Calculated properties

Sb replacing Si at the NiSi2(111)/TiN(111) coincidence interface (Si-terminated NiSi2, N-terminated TiN), solute substitution for Si at a distance of 1.3 Å from the interface plane, one solute per 0.88 nm², 7:12 surface-cell coincidence, 10.9° rotation, strain on TiN -2.8% and -2.8%
functional: DFT (r2SCAN)
remark: not checked against measurements; an idealized interface, with no sites tried inside the TiN
E_seg relative to a substitutional site in bulk NiSi2 (negative if bound): -1.36 eV

Cl on an interfacial Si site (coincidence interface, Si-terminated NiSi2(111) / Ta-terminated WC-type TaN(0001)), substituting on the most open Si site, one solute atom per 0.88 nm², matched at 7:12 surface cells, rotated by 10.9°, TaN strained by -1% and -1%
functional: DFT (r2SCAN)
remark: not checked against measurements; an idealized interface, with no sites tried inside the TaN
E_seg relative to a substitutional site in bulk NiSi2 (negative if bound): -0.66 eV